{"compound": "C5H11CuNO7S", "space_group": "P21", "method": "r2SCAN+rVV10", "splitting between the top valence band and the next same-spin band [eV]": 0.00}
{"compound": "sodium trifluorocuprate", "space_group": "P21/c", "method": "r²SCAN", "splitting between the top valence band and the next same-spin band [eV]": 0.46}